Computed values

LDA predicts that NbTaMg$_4$N$_6$ in C2 has a mean atomic volume of 12 A^3/atom.

HISS+SOC predicts that hR24-WB$_3$ has a mean atomic volume of 9 A^3/atom.

WC gives Ta3NbN4O4 in P1 a mean atomic volume of 11 A^3/atom.

WC gives K$_3$F$_2$Cl in P$\bar{3}$m1 a mean atomic volume of 22 A^3/atom.